At the r2SCAN meta-GGA level, TaMo2B2 (P4/mbm) shows a shear modulus of elasticity of 186 GPa and a Young's modulus E of 461 GPa.
According to r2SCAN+rVV10, the niobium selenide Nb3Se4 (P63/m, #176) has a net magnetization of 0.00 μ_B/atom.